{"compound": "monoclinic CoBr3 (cobalt tribromide)", "space_group": "C2/m, no. 12", "method": "PBEsol+DMFT", "maximum long-time d-shell magnetic moment in the paramagnetic phase [μB]": 0.211, "maximum instantaneous local moment of a d shell [μB]": 1.242}
{"compound": "orthorhombic HfTi2VO8", "space_group": "C222, no. 21", "method": "HSE06", "calculated E_gap [eV]": 2.51}
{"compound": "cubic SrPtAl", "space_group": "P213, no. 198", "method": "BEEF-vdW", "average volume per atom [Å^3/atom]": 26.0}
{"compound": "V8CrMo", "space_group": "C2/m", "system": "on the lattice of TaV8Mo", "method": "PBEsol", "DOS near E_F (about ±0.2 eV) [states/eV per atom]": 1.474}
{"compound": "orthorhombic Cu2CdSnSeTe3", "space_group": "Aem2, no. 39", "method": "MACE-MPA-0 (machine-learned potential)", "arithmetic mean of the Voigt and Reuss shear moduli [GPa]": 15.36, "VRH-averaged elastic modulus E [GPa]": 41.09, "highest Γ-point phonon frequency of the simulation cell [cm^-1]": 189.9, "ΔE relative to the Cm configuration [meV per atom]": 3.974, "VRH Poisson's ratio": 0.338, "longitudinal wave speed c_L in a polycrystal [km/s]": 3.312}
{"compound": "monoclinic Co3Au7", "space_group": "C2/m, no. 12", "method": "MACE-MPA-0 (machine-learned potential)", "bulk elastic modulus [GPa]": 133}
{"compound": "orthorhombic Sc2TaVO8", "space_group": "Amm2, no. 38", "method": "SevenNet-0 (machine-learned potential)", "average volume per atom [Å^3/atom]": 14.2}
{"compound": "triclinic Pb5GeO8", "space_group": "P-1, no. 2", "system": "(001) biaxial strain, ε = +1%", "method": "rev-vdW-DF2", "effective mass of electrons [mₑ]": 1.50}
{"compound": "monoclinic C6N6S3", "space_group": "P21, no. 4", "system": "at 2 GPa", "method": "HSE06+D3", "calculated E_g^dir [eV]": 2.304, "hole effective mass m_h* harmonically averaged over directions [mₑ]": 2.606}
{"compound": "orthorhombic Ga4BAs2Sb3", "space_group": "Imm2, no. 44", "method": "r2SCAN", "calculated E_gap [eV]": 0.47}
{"compound": "Fe2Pd5Ni2Si", "space_group": "P4/mmm", "method": "LDA", "E_form [eV atom⁻¹]": -0.05}
{"compound": "monoclinic Ni3CuSn3", "space_group": "Cm, no. 8", "method": "HSE06", "E_form [eV atom⁻¹]": -0.12}